Computed values

| compound | case | theory | remark | result |
|---|---|---|---|---|
| a 3-layer stack of WSi2N4 in AbBcBbA BcCaCcB CaAbAaC stacking | sites lettered from the bottom, anions in capitals | rev-vdW-DF2 with spin-orbit coupling | not checked against measurements | absolute Γ-point VBM position (referenced to the vacuum above) -5.080 eV; wavefunction weight on layer 1 from the bottom at the valence band edge E_v 90 %; wavefunction weight on layer 2 from the bottom at the valence band edge E_v 10 %; wavefunction weight on layer 3 from the bottom at the valence band edge E_v 0.00 %; CBM energy at the K point referenced to the top-surface vacuum level -3.319 eV; fraction of the CBM state localized on layer 1 from the bottom 0.00 % |
| stack of MoS2, WS2 and WS2 (bottom to top) in AbA BcB CaC stacking | stacking sequence read from the bottom up, capital letters denote anions, lattice-matched by strain | rev-vdW-DF2 | not checked against measurements | valence band edge E_v relative to the vacuum above the top surface -5.498 eV; E_C − E_vac,top -4.518 eV |
| 3-layer stack of BN in Ab Ca Ab stacking | sites labeled bottom to top, uppercase for anions and lowercase for cations | r²SCAN+rVV10 | not checked against measurements | E_VBM relative to the top-surface vacuum level, at k = Γ + 0.95(K − Γ) -6.013 eV; wavefunction weight on layer 1 from the bottom at the valence band edge E_v 12 %; wavefunction weight on layer 2 from the bottom at the valence band edge E_v 77 %; wavefunction weight on layer 3 from the bottom at the valence band edge E_v 12 %; E_CBM at M w.r.t. the vacuum above the top surface -0.984 eV; fraction of the CBM state localized on layer 1 from the bottom 28 % |
| 5-layer stack of WS2 in AbA BaB CbC BcB CbC stacking | sites labeled bottom to top, uppercase for anions and lowercase for cations | rev-vdW-DF2 with spin-orbit coupling | not checked against measurements | absolute Γ-point VBM position (referenced to the vacuum above) -5.336 eV; wavefunction weight on layer 1 from the bottom at the valence band edge E_v 10 %; wavefunction weight on layer 2 from the bottom at the valence band edge E_v 38 %; wavefunction weight on layer 3 from the bottom at the valence band edge E_v 34 %; wavefunction weight on layer 4 from the bottom at the valence band edge E_v 15 %; wavefunction weight on layer 5 from the bottom at the valence band edge E_v 3 % |
| 7-layer MoSe2 slab with the stacking sequence AbA-BcB-CaC-AbA-BcB-CaC-AbA | sites labeled bottom to top, uppercase for anions and lowercase for cations | r²SCAN+rVV10 | not checked against measurements | absolute Γ-point VBM position (referenced to the vacuum above) -5.302 eV; wavefunction weight on layer 1 from the bottom at the valence band edge E_v 0.00 %; wavefunction weight on layer 2 from the bottom at the valence band edge E_v 0.00 %; wavefunction weight on layer 3 from the bottom at the valence band edge E_v 1 %; wavefunction weight on layer 4 from the bottom at the valence band edge E_v 8 %; wavefunction weight on layer 5 from the bottom at the valence band edge E_v 29 % |
| bilayer of WSSe (Se-W-S from the bottom) on MoSSe (S-Mo-Se from the bottom) in AbA CbC stacking | stacking sequence read from the bottom up, capital letters denote anions, lattice-matched by strain | r²SCAN+rVV10 | not checked against measurements | absolute Γ-point VBM position (referenced to the vacuum above) -5.925 eV; wavefunction weight on layer 1 from the bottom at the valence band edge E_v 30 %; wavefunction weight on layer 2 from the bottom at the valence band edge E_v 70 %; CBM energy at the K point referenced to the top-surface vacuum level -4.523 eV; fraction of the CBM state localized on layer 1 from the bottom 100 %; fraction of the CBM state localized on layer 2 from the bottom 0.00 % |
| antiparallel bilayer of GaSe in AbbA CbbC stacking | sites labeled bottom to top, uppercase for anions and lowercase for cations | HSE06 on r²SCAN+rVV10 geometries | not checked against measurements | E_VBM relative to the top-surface vacuum level, at k = Γ + 0.14(K − Γ) -5.972 eV; wavefunction weight on layer 1 from the bottom at the valence band edge E_v 50 %; wavefunction weight on layer 2 from the bottom at the valence band edge E_v 50 %; Γ-valley conduction band edge E_c relative to the vacuum level on the upper side -3.520 eV; fraction of the CBM state localized on layer 1 from the bottom 50 %; fraction of the CBM state localized on layer 2 from the bottom 50 % |
| 5-layer stack of WSe2 in AbA CaC BcB AbA BaB stacking | sites labeled bottom to top, uppercase for anions and lowercase for cations | rev-vdW-DF2 | not checked against measurements | valence band edge E_v relative to the vacuum above the top surface -5.008 eV; E_C − E_vac,top -3.997 eV |